Computed values

Compound & System & Functional & Remark & log10 of the net rate per site in s⁻¹ at 150 °C, ignoring competing reactions & log10 of the net rate per site in s⁻¹ at 250 °C, ignoring competing reactions & log10 of the net rate per site in s⁻¹ at 350 °C, ignoring competing reactions & log10 of the net rate per site in s⁻¹ at 450 °C, ignoring competing reactions \\
\hline
clean W(110) & reaction C2H5O* → C2H4O + H* at a full inhibitor layer of ethanol (bound by EtOH → C2H5O* + ½ H2; 6.7 per nm²), 1.48 nm² supercell & transition-state theory on r²SCAN+rVV10 & this method missed its lab check on layers' densities and losses; the loss may only thin the layer; with estimated vibrations & 0.0 & 3.3 & 5.5 & 7.0 \\
β-Si3N4(0001) with 6.0 OH and 6.0 NH per nm² & reaction N-H* + butanal → N-(butanal·H)*, 1.50 nm² cell, gas at 10 Pa & transition-state theory on ωB97M-V//r²SCAN+rVV10 & r2SCAN+rVV10 missed its lab check on sticking probabilities; a lower path may exist; the product can fall back, so it assumes a further step that takes 1 s; the slab has a lower form; with estimated vibrations & -25.1 & -23.1 & -21.7 & -20.7 \\